First-principles data

r2SCAN+rVV10 gives Sc5MnCu4 (space group P4/mmm) a magnetization M of 0.30 μB/atom.
HSE06 hybrid DFT predicts that the NiIrMo₂Ge₂(001) surface (space group P-4m2) (6.3 Å film) has a magnetization M of 0.46 μB/atom.